Computed values

DFT-r2SCAN predicts that Li₃AlAs₂ (space group Ibam) has an elastic constant (C44) of 6.0 GPa, an elastic constant (C55) of 35.2 GPa and an elastic constant (C66) of 25.1 GPa.
DFT-r2SCAN gives ScTiNi4 (space group F-43m) a mean Bader charge (Sc) of 1.52 e, a mean Bader charge (Ti) of 1.33 e and a mean Bader charge (Ni) of -0.71 e.
DFT-r2SCAN predicts that the 193Ir Mössbauer spectrum of Tm5Ir3 (space group P63/mcm) has an isomer shift against Ir metal (Ir) of 2.41 mm/s.
r²SCAN+U gives Li3MnRuO6 (space group C2) an effective density of valence states at 300 K of 2.1e+20 per cm³, a distance to the next valence band of its spin of 0.11 eV and a distance to the valence top of the other spin of 0.73 eV.